Computed values

formula	space group	system	functional	computed bandgap energy [eV]	experiment
Pb$_{6}$S$_{2}$SeTe$_{3}$(010) slab	No. 12	19.7 Å thick	HISS	1.00	-
BaGaTaO5	C2/c	(010) surface, 9.4 Å film	HSE12	3.07	-
Cr3Si-type PtTi$_{3}$	-	-	r²SCAN-L	0.00	band gap 0 eV (A15, a metal, no gap)
Cd$_{3}$BeTe$_{4}$(100) slab	No. 121	6.3 Å thick	r²SCAN	0.85	-
Zr$_{2}$CaSrN$_{4}$	No. 74	-	optB86b-vdW	0.00	-
TiPt8	I4/mmm	-	v2-sregTM	0.00	-
Sc2Si3	Fdd2	(100) surface, 4.5 Å film	HSE06	0.00	-
In$_{2}$Ge	No. 225	-	PBEsol	0.00	-